First-principles data

| Formula | Symmetry | Method | Result |
|---|---|---|---|
| RnF4 (radon tetrafluoride) | P21/c, #14 | r2SCAN+rVV10 | hole mass (at 2° from c) 1.4 m_e; hole mass (along b) 2.2 m_e; hole mass (at 2° from the normal to the bc plane) 37 m_e |
| AgBr3 | R-3m | r2SCAN+rVV10 | hole mass (in the ab plane) 1.3 m_e; hole mass (along c) 0.92 m_e |
| InAl11O17 | P63/mmc | DFT (r2SCAN) | hole mass (in the ab plane) 3.1 m_e |
| TlCoCl3 (thallium cobalt trichloride) | P63/mmc, #194 | r2SCAN+U | hole mass (in the ab plane) 8.9 m_e; hole mass (along c) 3.2 m_e |